DFT results

[r2SCAN] Cu5Ni3Co4 (Pmm2, orthorhombic): density of states within about 0.4 eV of the Fermi level = 0.791 states/eV per atom, spin polarisation near the Fermi level = -61.61 %, largest spin moment on one atom = 1.990 μB
[LDA] Nb4GaSe8 (F-43m, cubic), neutral Ga interstitial, supercell of 26 atoms: density of states within about 0.4 eV of the Fermi level = 0.417 states/eV per atom
[PW91] MoWB4 (R3m, rhombohedral), neutral Mo vacancy, supercell of 24 atoms: density of states within about 0.4 eV of the Fermi level = 0.270 states/eV per atom
[PBE+D3(BJ)] TaMo3S8 (P-6m2), N substituting for S (site 1 of 4), 12.5% N: density of states within about 0.4 eV of the Fermi level = 0.074 states/eV per atom
[PBEsol] GaAlPSb (R3m): density of states within about 0.4 eV of the Fermi level = 0.063 states/eV per atom
[LDA] Sn2GeSi2 (Imm2, orthorhombic): density of states within about 0.4 eV of the Fermi level = 0.124 states/eV per atom
[r2SCAN] NbYSe4 (P2/m, monoclinic): density of states within about 0.4 eV of the Fermi level = 0.189 states/eV per atom
[PBEsol] NbTaHfC3 (Imm2, orthorhombic), neutral Nb vacancy, supercell of 30 atoms: density of states within about 0.4 eV of the Fermi level = 0.260 states/eV per atom
[AM05] Ge3C (P63mc, hexagonal) (remark: doubtful): density of states within about 0.4 eV of the Fermi level = 0.166 states/eV per atom
[PBE+D2] rock-salt InP (Fm-3m), neutral In vacancy, 32-atom cell: density of states within about 0.4 eV of the Fermi level = 0.540 states/eV per atom
[PBE] Co2NiSi6 (C2/m): density of states within about 0.4 eV of the Fermi level = 0.235 states/eV per atom
[PBEsol] MoNb2TiSi8 (C222, orthorhombic), substitutional Bi impurity at the Si site (next to 1 Mo, 2 Nb, 9 Si and 2 Ti), x_Bi = 6.25%: density of states within about 0.4 eV of the Fermi level = 0.404 states/eV per atom